DFT results

According to r²SCAN+rVV10, MnC12N4H8Se2Cl2 in P-1 has an EFG tensor eigenvalue V$_{zz}$ for Mn of -1.95 ×10²¹ V/m², a η of the EFG at Mn of 0.81, a Mn NQCC (absolute value) of 15.5 MHz, a highest NQR transition frequency for Mn of 4.24 MHz, an EFG tensor eigenvalue V$_{zz}$ for Se of 45.3 ×10²¹ V/m² and a η of the EFG at Se of 0.59.
At the DFT (r2SCAN) level, orthorhombic Pd$_2$PtV$_2$ in No. 65 shows an orbital-resolved DOS at E$_F$ for V 3d (eV⁻¹ per V atom) of 1.30, an orbital-resolved DOS at E$_F$ for Pd 4d (eV⁻¹ per Pd atom) of 0.36 and an orbital-resolved DOS at E$_F$ for Pt 5d (eV⁻¹ per Pt atom) of 0.23.
At the r²SCAN+rVV10 level, rhombohedral KPuSe$_2$ in No. 166 shows a shortest Pu–Se distance of 2.94 Å and a shortest K–Se distance of 3.30 Å.
According to r²SCAN+rVV10, monoclinic C$_3$H$_6$BrLiN$_2$ in No. 14 has a Br NQCC (absolute value) of 25.5 MHz and a highest NQR transition frequency for Br of 12.8 MHz.
According to r²SCAN+rVV10, Ba2GaBi4 in I4/mmm has a color coordinate L* of 84, a CIELAB a* of 1, a b* (CIELAB color) of 2 and a CIELAB chroma C* of 2.
According to DFT (r2SCAN), LaY3(BO3)4 in R32 has a shortest B–O distance of 1.37 Å, a shortest Y–O distance of 2.24 Å and a shortest La–O distance of 2.50 Å.
According to DFT (r2SCAN), tetragonal AgAlCa$_4$ in No. 123 has a spectral position of the reflectivity minimum of 440 nm and a dip reflectance of 40 %.
According to hybrid DFT (HSE06), delta-vanadyl phosphate has a calculated band gap E$_g$ of 3.42 eV.
According to DFT (r2SCAN), tetragonal Al$_4$Au$_4$Ba in No. 137 has an absorption cross section per particle volume (C$_{abs}$/V) for a small sphere immersed in water, 400 to 700 nm of 17 μm²/μm³ and an absorption cross section per particle volume (C$_{abs}$/V) for a small sphere immersed in water, 700 to 1350 nm of 4.6 μm²/μm³.
According to r²SCAN shifted to the HSE06 gap, ZnIn2O4 in Pnma has a long-wavelength refractive index of 1.99, a high-frequency dielectric constant ε$_∞$ of 3.95, a refractive index at a wavelength of 589 nm of 2.06, an optical birefringence (λ → ∞) of 0.020, a birefringence (λ = 589 nm) of 0.034 and a direct-transition absorption onset at α = 1 × 10⁴ cm⁻¹ of 3.01 eV.
At the r²SCAN+rVV10 level, monoclinic K$_3$SbTe$_6$Y$_2$ in No. 12 shows an electron mass 4° off the ab-plane normal of 0.99 mₑ, an effective mass m$_n$* for electrons 4° away from the a axis of 1.6 mₑ and an electron mass parallel to the b-axis of 2.9 mₑ.
At the r²SCAN+rVV10 level, rhombohedral Cl$_6$SnSrTl$_2$ in No. 146 shows a Tl 6s orbital occupancy per atom of 2.0, an occupied Tl 6s band center relative to the valence band maximum of -3.47 eV, a Tl 6p orbital occupancy per atom of 0.7, a Sn 5s orbital occupancy per atom of 1.9, an occupied Sn 5s band center relative to the valence band maximum of -4.27 eV and a Sn 5p orbital occupancy per atom of 1.3.